DFT results

Ag2Ge3Br8 [C2/m] / r²SCAN+rVV10 / band centre from the valence band top (filled shells, Br 4p): -2.86 eV
Cs2Sn3Sb2S10 [P2_1/c] / r²SCAN+rVV10 / band centre from the valence band top (filled shells, Sb 5s): -7.84 eV / electrons per atom (filled shells, Sb 5p): 2.4 / electrons per atom (filled shells, S 3p): 4.7 / band centre from the valence band top (filled shells, S 3p): -1.84 eV
CsNaCeBr6 [P-31c] / r²SCAN+rVV10 / band centre from the valence band top (filled shells, Br 4p): -0.83 eV
PaICl6 [P-1] / r²SCAN+rVV10 / band centre from the valence band top (filled shells, Cl 3p): -2.30 eV